With MS-B86bl, we obtain for NiCu2(0001) surface (space group P-3m1) (6.1 Å film) a surface energy of 1.52 J/m2.
Calculations on Zr5Fe4Rh(110) surface (space group P4/mmm) (8.9 Å film) with MACE-MPA-0 (machine-learned potential) yield a surface energy of 1.75 J/m2.
With r²SCAN, we obtain for CaPdSeO6(11-20) surface (space group P312) (7.5 Å film) a surface energy of 1.44 J/m2.
With HSE06, we obtain for Ta2RuPt(100) surface (space group I4/mmm) (4.0 Å film) (remark: doubtful: it includes the strain energy of another functional's geometry) a surface energy of 2.86 J/m2.
With r²SCAN, we obtain for Sr2NiCu3Si2(11-20) surface (space group P3m1) (4.1 Å film) a surface energy of 1.13 J/m2.
Calculations on Ti3Nb2Al2(0001) surface (space group R-3m) (13.3 Å film) with AM05 (remark: doubtful: it includes the strain energy of another functional's geometry) yield a surface energy of 2.71 J/m2.
With PET-OMat-S+D3(BJ) (machine-learned potential), we obtain for KInSbH(11-20) surface (space group R3m) (6.8 Å film) a surface energy of 0.49 J/m2.
Calculations on ordered Hf0.8Zr0.2C(110) surface (space group I4/mmm) (6.9 Å film) with PET-OMat-S (machine-learned potential) yield a surface energy of 1.71 J/m2.
Calculations on Sc2Rh3Ga(10-10) surface (space group P-3m1) (3.8 Å film) with HSE06 (remark: doubtful: it includes the strain energy of another functional's geometry) yield a surface energy of 2.00 J/m2.
Calculations on CaGe3(100) surface (space group I4/mmm) (7.6 Å film) with vdW-DF3-opt1 (remark: doubtful: it includes the strain energy of another functional's geometry) yield a surface energy of 0.63 J/m2.
Calculations on the (110) surface of Al2SiTe (space group I-42d) (14.7 Å film) with HISS (remark: doubtful: it includes the strain energy of another functional's geometry) yield a surface energy of 0.78 J/m2.
Calculations on Ni2AgCu5(110) surface (space group Pmm2) (4.2 Å film) with PBEsol yield a surface energy of 1.65 J/m2.
With HISS, we obtain for the (100) surface of SrPdMnGe2 (space group I-4m2) (6.4 Å film) (remark: doubtful: it includes the strain energy of another functional's geometry) a surface energy of 1.11 J/m2.
Calculations on Ba2Au6ZnGa(10-10) surface (space group R-3m) (7.9 Å film) with PBEsol yield a surface energy of 0.72 J/m2.
Calculations on La2C2O(010) surface (space group C2/c) (6.4 Å film) with PBEsol yield a surface energy of 0.90 J/m2.
Calculations on V6WO12(10-11) surface (space group R-3) (11.2 Å film) with HSE06 (remark: doubtful: it includes the strain energy of another functional's geometry) yield a surface energy of 1.28 J/m2.
With PBEsol, we obtain for Ba5Zn4Ga(110) surface (space group P4/mmm) (11.3 Å film) a surface energy of 0.49 J/m2.
Calculations on Si4C(11-20) surface (space group R-3m) (3.5 Å film) with AM05 (remark: doubtful: it includes the strain energy of another functional's geometry) yield a surface energy of 0.87 J/m2.
Calculations on V6W5Mo(001) surface (space group Immm) (19.3 Å film) with r2SCAN+SOC (remark: doubtful: it includes the strain energy of another functional's geometry) yield a surface energy of 3.14 J/m2.
With PBEsol, we obtain for NaFeP(101) surface (space group P4/nmm) (9.8 Å film) a surface energy of 1.32 J/m2.
With r²SCAN, we obtain for Zr2WVC4(11-20) surface (space group R3m) (6.3 Å film) a surface energy of 2.82 J/m2.
With r²SCAN, we obtain for the (110) surface of BaYAgSe3 (space group Cmcm) (4.0 Å film) a surface energy of 0.68 J/m2.
Calculations on O'3-NaNiO2(100) surface (7.5 Å film) with PBEsol yield a surface energy of 0.98 J/m2.
Calculations on PdAuAg4(100) surface (space group C2/m) (4.3 Å film) with r²SCAN yield a surface energy of 1.11 J/m2.
Calculations on Nb2AuC(11-20) surface (space group R3m) (4.7 Å film) with r²SCAN yield a surface energy of 2.22 J/m2.
Calculations on the (100) surface of YIrZn (space group Cmcm) (8.3 Å film) with r²SCAN yield a surface energy of 1.48 J/m2.
Calculations on Zr2O(001) surface (space group P4_2/mnm) (8.1 Å film) with HSE12s (remark: doubtful: it includes the strain energy of another functional's geometry) yield a surface energy of 1.90 J/m2.
Calculations on Ni3Sb(100) surface (space group I4/mmm) (5.5 Å film) with LDA (remark: doubtful: it includes the strain energy of another functional's geometry) yield a surface energy of 2.11 J/m2.
Calculations on the (110) surface of ScPd2Pb (space group Fm-3m) (9.3 Å film) with LDA (remark: doubtful: it includes the strain energy of another functional's geometry) yield a surface energy of 1.24 J/m2.
Calculations on In2CoNiSb2(11-20) surface (space group R3m) (4.3 Å film) with HSE06 (remark: doubtful: it includes the strain energy of another functional's geometry) yield a surface energy of 0.85 J/m2.
With PBEsol, we obtain for the (110) surface of Mg4Au3Ga (space group P4/mmm) (9.3 Å film) a surface energy of 0.88 J/m2.
With r2SCAN+D3(BJ)+SOC, we obtain for HgP2(100) surface (space group Pna2_1) (4.9 Å film) (remark: doubtful: it includes the strain energy of another functional's geometry) a surface energy of 0.54 J/m2.